Simulation summary

[vdW-DF3-opt1] ZrTa2NbN4 (space group P-6m2), (11-20) surface, 7.5 Å film: density of states within about 0.2 eV of the Fermi level = 0.640 states/eV per atom
[DFT-PBEsol] MgZn4Se4Te (space group Cm): mean electron effective mass = 0.11 electron masses